First-principles data

Compound & System & Method & Remark & Solution energy (corundum and H2O consumed, monoclinic ZrO2 formed) [eV per Al] \\
\hline
freestanding (-111)-oriented monoclinic ZrO2 (P21/c) thin film with a thickness of 6 cation layers & with 2 H2O taken up on each face, doped with 1 Al for Zr and 1 interstitial H per 44 Å² cell, dopants in the middle layers & PBEsol on r2SCAN+rVV10 geometries & not checked against measurements & 1.006 \\